DFT results

hexagonal La2O3 [P-3m1], nitrogen–hydrogen complex (N_O–H_i), charge +1, spin 1/2, on the O site with 6 La at a mean 2.73 Å, about C1 symmetry, nucleus: La with 6 O at 2.27 to 2.69 Å, 1 H at 2.52 Å and 1 N at 2.92 Å, 2.92 Å from the atom with the most spin; HSE06 (remark: this charge is never the stable one; the isotropic part lacks core polarization); eigenvalue of the ¹³⁹La hyperfine interaction tensor with the smallest absolute value: -9.52 MHz; intermediate-magnitude principal value of the ¹³⁹La hyperfine tensor: -9.92 MHz; largest-magnitude principal value of the ¹³⁹La hyperfine tensor: 41.2 MHz